First-principles data

monoclinic AuCsH4 (C2/c, monoclinic) | DFT (r2SCAN) | enthalpy of formation -0.2 eV atom⁻¹
cubic Cl6Cs2HgMn (Fm-3m, cubic) | r²SCAN+U+rVV10 | enthalpy of formation -1.7 eV atom⁻¹